Simulation summary

Compound & Symmetry & Case & Method & Mean atomic volume [Å³ per atom] \\
\hline
Cu2HgSiSe4 & I-42m & - & DFT-PBEsol & 22 \\
CaGa3Al & I4mm & - & DFT-PBEsol & 20 \\
LaPdMnGe2 & I-4m2 & +1% (110) biaxial strain & DFT-HSE06 & 20 \\
CaIn4Bi2 & C2/m & - & WC & 28 \\
GeSi2 & P3m1 & - & DFT-PBEsol & 21 \\
AlIn2Se2S2 & C2/m & - & DFT-HSE06 & 22 \\
Ba2MgIn3 & Cm & - & HSE12s+SOC & 33 \\
ordered Mg0.25Hg0.75S0.25Se0.5Te0.25 & Cm & -2.4% (100) biaxial strain & DFT-HSE06 & 28 \\